Computed values

intermetallic PdBi (#141) / r2SCAN / theoretical bandgap energy 0.0 eV [lab value: PdBi (orthorhombic, Cmc21): band gap = 0 eV (a metal, no gap)]
intermetallic Rh4CuGa3 (#229) / r2SCAN / ΔH_f -0.6 eV atom⁻¹
Ni2Fe5OsO12 (R32) / r2SCAN+U / ΔH_f -1.5 eV atom⁻¹
rubidium copper palladium sulfide RbCuPd2S4 (#12) / r2SCAN / magnetic moment 0.0 μB/atom